First-principles data

Mg2IrAu (Fm-3m) / r2SCAN / unscreened free-electron (Drude) plasma energy 6.73 eV / lowest volume plasmon energy Ep 14.90 eV / −ε1/ε2 at 633 nm 0.79 / solar energy absorption of an opaque layer 28 % / luminous transmittance T_lum for a 10 nm thin film 31 % / mean interband ε″ (800–2500 nm) 31
Rh6Be5As (Cmmm) / r2SCAN / unscreened free-electron (Drude) plasma energy 6.44 eV / minimum unscreened plasma energy over polarizations 6.18 eV / lowest volume plasmon energy Ep 22.90 eV / solar energy absorption of an opaque layer 41 % / luminous transmittance T_lum for a 10 nm thin film 30 % / width of the hyperbolic region 0.00 eV
CaPd3Pt2 (P6/mmm) / r2SCAN / unscreened free-electron (Drude) plasma energy 5.17 eV / minimum unscreened plasma energy over polarizations 4.29 eV / lowest volume plasmon energy Ep 7.59 eV / −ε1/ε2 at 633 nm 0.50 / solar energy absorption of an opaque layer 32 % / luminous transmittance T_lum for a 10 nm thin film 24 %
ScTiSnC (P63mc) / r2SCAN / unscreened free-electron (Drude) plasma energy 3.63 eV / minimum unscreened plasma energy over polarizations 1.29 eV / lowest volume plasmon energy Ep 6.86 eV / solar energy absorption of an opaque layer 46 % / luminous transmittance T_lum for a 10 nm thin film 27 % / width of the hyperbolic region 0.00 eV
Ba2Ag6AuZn (C2/m) / r2SCAN / unscreened free-electron (Drude) plasma energy 3.52 eV / minimum unscreened plasma energy over polarizations 2.36 eV / lowest volume plasmon energy Ep 7.73 eV / −ε1/ε2 at 633 nm 0.94 / solar energy absorption of an opaque layer 33 % / luminous transmittance T_lum for a 10 nm thin film 41 %
Ti2NbFe3 (P4/mmm) / r2SCAN / unscreened free-electron (Drude) plasma energy 5.20 eV / minimum unscreened plasma energy over polarizations 4.98 eV / lowest volume plasmon energy Ep 15.56 eV / solar energy absorption of an opaque layer 42 % / luminous transmittance T_lum for a 10 nm thin film 23 % / width of the hyperbolic region 0.00 eV
Sc4NiPt2 (R-3m) / r2SCAN / unscreened free-electron (Drude) plasma energy 3.46 eV / minimum unscreened plasma energy over polarizations 3.20 eV / lowest volume plasmon energy Ep 12.16 eV / −ε1/ε2 at 633 nm 0.42 / solar energy absorption of an opaque layer 47 % / luminous transmittance T_lum for a 10 nm thin film 46 %
Heusler Co2ZnGe / r2SCAN / unscreened free-electron (Drude) plasma energy 4.63 eV / lowest volume plasmon energy Ep 20.38 eV / solar energy absorption of an opaque layer 48 % / luminous transmittance T_lum for a 10 nm thin film 27 % / mean interband ε″ (800–2500 nm) 21
V4Pt2CN (P-3m1) / r2SCAN / unscreened free-electron (Drude) plasma energy 4.51 eV / minimum unscreened plasma energy over polarizations 2.75 eV / lowest volume plasmon energy Ep 11.84 eV / −ε1/ε2 at 633 nm 0.15 / solar energy absorption of an opaque layer 35 % / luminous transmittance T_lum for a 10 nm thin film 15 %
WOs3 (P63/mmc) / r2SCAN / unscreened free-electron (Drude) plasma energy 6.22 eV / minimum unscreened plasma energy over polarizations 4.81 eV / solar energy absorption of an opaque layer 38 % / luminous transmittance T_lum for a 10 nm thin film 20 % / width of the hyperbolic region 0.00 eV / mean interband ε″ (800–2500 nm) 39
Ti3Al5 (Cmmm) / r2SCAN / unscreened free-electron (Drude) plasma energy 3.85 eV / minimum unscreened plasma energy over polarizations 3.77 eV / lowest volume plasmon energy Ep 16.57 eV / −ε1/ε2 at 633 nm 0.06 / solar energy absorption of an opaque layer 41 % / luminous transmittance T_lum for a 10 nm thin film 25 %
Nb2NiPd (P4/mmm) / r2SCAN / unscreened free-electron (Drude) plasma energy 6.35 eV / lowest volume plasmon energy Ep 14.23 eV / −ε1/ε2 at 633 nm 0.65 / solar energy absorption of an opaque layer 32 % / luminous transmittance T_lum for a 10 nm thin film 22 % / width of the hyperbolic region 0.00 eV
Nb12AlSn3 (Pmmm) / r2SCAN / unscreened free-electron (Drude) plasma energy 2.99 eV / minimum unscreened plasma energy over polarizations 2.91 eV / lowest volume plasmon energy Ep 18.94 eV / solar energy absorption of an opaque layer 39 % / luminous transmittance T_lum for a 10 nm thin film 19 % / width of the hyperbolic region 0.00 eV
V5Ni4P4 (I4/m) / r2SCAN / unscreened free-electron (Drude) plasma energy 2.34 eV / lowest volume plasmon energy Ep 22.01 eV / solar energy absorption of an opaque layer 43 % / luminous transmittance T_lum for a 10 nm thin film 24 % / width of the hyperbolic region 0.00 eV / mean interband ε″ (800–2500 nm) 44
ScRh2Cu (P4/mmm) / r2SCAN / unscreened free-electron (Drude) plasma energy 5.15 eV / minimum unscreened plasma energy over polarizations 4.65 eV / lowest volume plasmon energy Ep 9.74 eV / solar energy absorption of an opaque layer 39 % / luminous transmittance T_lum for a 10 nm thin film 17 % / width of the hyperbolic region 0.00 eV
MgRu2Al10 (Cmcm) / r2SCAN / unscreened free-electron (Drude) plasma energy 2.37 eV / minimum unscreened plasma energy over polarizations 2.12 eV / lowest volume plasmon energy Ep 17.40 eV / solar energy absorption of an opaque layer 42 % / luminous transmittance T_lum for a 10 nm thin film 13 % / width of the hyperbolic region 0.00 eV
Hf2NbCu (P4/mmm) / r2SCAN / unscreened free-electron (Drude) plasma energy 5.40 eV / minimum unscreened plasma energy over polarizations 4.35 eV / lowest volume plasmon energy Ep 18.77 eV / −ε1/ε2 at 633 nm 0.21 / solar energy absorption of an opaque layer 37 % / luminous transmittance T_lum for a 10 nm thin film 28 %
NbMnCoPt (Pmmm) / r2SCAN / unscreened free-electron (Drude) plasma energy 4.42 eV / minimum unscreened plasma energy over polarizations 3.83 eV / lowest volume plasmon energy Ep 13.06 eV / solar energy absorption of an opaque layer 41 % / luminous transmittance T_lum for a 10 nm thin film 11 % / width of the hyperbolic region 0.00 eV
YCu4In8 (I4/mmm) / r2SCAN / unscreened free-electron (Drude) plasma energy 5.08 eV / lowest volume plasmon energy Ep 12.08 eV / −ε1/ε2 at 633 nm 0.70 / solar energy absorption of an opaque layer 25 % / luminous transmittance T_lum for a 10 nm thin film 12 % / width of the hyperbolic region 0.00 eV
SrRh2PdGa4 (R-3m) / r2SCAN / unscreened free-electron (Drude) plasma energy 4.46 eV / minimum unscreened plasma energy over polarizations 1.97 eV / lowest volume plasmon energy Ep 13.55 eV / −ε1/ε2 at 633 nm 0.47 / solar energy absorption of an opaque layer 40 % / luminous transmittance T_lum for a 10 nm thin film 38 %
BaNi2InSn (P4/nmm) / r2SCAN / unscreened free-electron (Drude) plasma energy 3.97 eV / minimum unscreened plasma energy over polarizations 3.15 eV / lowest volume plasmon energy Ep 11.24 eV / −ε1/ε2 at 633 nm 0.44 / solar energy absorption of an opaque layer 40 % / luminous transmittance T_lum for a 10 nm thin film 39 %
V8Mn (I4/mmm) / r2SCAN / unscreened free-electron (Drude) plasma energy 5.86 eV / minimum unscreened plasma energy over polarizations 5.31 eV / lowest volume plasmon energy Ep 10.56 eV / solar energy absorption of an opaque layer 37 % / luminous transmittance T_lum for a 10 nm thin film 17 % / width of the hyperbolic region 0.00 eV
CaRhIrGa2 (P4/nmm) / r2SCAN / unscreened free-electron (Drude) plasma energy 3.91 eV / minimum unscreened plasma energy over polarizations 2.88 eV / lowest volume plasmon energy Ep 13.53 eV / −ε1/ε2 at 633 nm 0.30 / solar energy absorption of an opaque layer 38 % / luminous transmittance T_lum for a 10 nm thin film 22 %
YTaFe4 (F-43m) / r2SCAN / unscreened free-electron (Drude) plasma energy 3.58 eV / lowest volume plasmon energy Ep 17.31 eV / −ε1/ε2 at 633 nm 0.02 / solar energy absorption of an opaque layer 41 % / luminous transmittance T_lum for a 10 nm thin film 18 % / mean interband ε″ (800–2500 nm) 34